1. Hf3NbN4 (Pmm2): AM05 (remark: doubtful: it includes the strain energy of another functional's geometry) formation energy -1.39 eV/atom
2. Ca3BiBrCl2 (P4/mmm): PBEsol hole mass (harmonic mean over directions) 0.299 m_e, shear modulus (Hill average) 20.70 GPa, Young's modulus (Hill average) 51.28 GPa, elastic constant C11 77.52 GPa, elastic constant C12 9.16 GPa
3. YScInN3 (Imm2), ε_biax = -0.5% in the (001) plane: HSE06 calculated band gap 2.26 eV
4. Ti3Mo2Zn (P4/mmm): PBEsol formation energy -0.15 eV/atom
5. half-Heusler TiPtGe (F-43m), -1.6% biaxial strain in the (001) plane: PBEsol lowest optical phonon at the zone centre (negative if imaginary) 199.6 cm⁻¹
6. PtNi2Ga (P4/mmm): MACE-MPA-0 (machine-learned potential) volume 12.9 Å³/atom
7. Nb (niobium) (Fddd), ε_biax = +1.5% in the (010) plane: PET-OMAD-S (machine-learned potential) (remark: without LO-TO splitting) highest zone-center phonon frequency 206 cm-1
8. orthorhombic zinc silicon nitride (Pna2_1), (001) plane strained biaxially by +1%, remaining dimensions unchanged: TASK calculated smallest direct gap 4.876 eV
9. LiAu2ZnAl (P3m1): SevenNet-0 (machine-learned potential) bulk modulus 72 GPa
10. CdGaSbS (R3m): r2SCAN mean electron effective mass 0.09 m_e
11. Ga2AlN3 (P3m1), ε_[0001] = -1.5%, uniaxial: PBEsol volume 11.0 Å³/atom
12. NbRu3 (P6_3/mmc): HSE06 density of states within about 0.2 eV of the Fermi level 0.867 states/eV per atom